DFT results

## ScB5P6 (Amm2, no. 38)
PBE+D3(BJ) results
formation energy: 0.19 eV/atom

## Y6AlC2Pb (P4/mmm, no. 123)
revPBE results
remark: doubtful: it includes the strain energy of another functional's geometry
formation energy: -0.54 eV/atom

## Be3ZnSe4 (P3m1)
DFT (PBE) results
remark: doubtful: it includes the strain energy of another functional's geometry
formation energy: -0.73 eV/atom

## SrAl2HfO6 (I-42m, no. 121)
DFT (PBE) results
remark: doubtful: it includes the strain energy of another functional's geometry
formation energy: -3.06 eV/atom